- α-aluminum oxide (R-3c, rhombohedral), defect pair of substitutional Hf on the Al site and substitutional Zr on the Al site, charge +1, spin 1/2, about C3 symmetry, nucleus: Al with 6 O at 1.83 to 2.01 Å, 3.49 Å from the atom with the most spin, mean of 3 alike: hybrid DFT (HSE06) (remark: the isotropic part lacks core polarization) principal ²⁷Al hyperfine value (smallest in size) 2.36 MHz, principal ²⁷Al hyperfine value (middle in size) 2.42 MHz, principal ²⁷Al hyperfine value (largest in size) 3.75 MHz
- wurtzite aluminum nitride (P63mc, hexagonal), defect pair of substitutional Ti on the Al site and substitutional Y on the Al site, charge 0, spin 1/2, about Cs symmetry, nucleus: Al with 4 N at 1.84 to 1.91 Å, 3.22 Å from the atom with the most spin, mean of 2 alike: hybrid DFT (HSE06) (remark: the isotropic part lacks core polarization) principal ²⁷Al hyperfine value (smallest in size) 0.76 MHz, principal ²⁷Al hyperfine value (middle in size) 1.65 MHz, principal ²⁷Al hyperfine value (largest in size) 3.13 MHz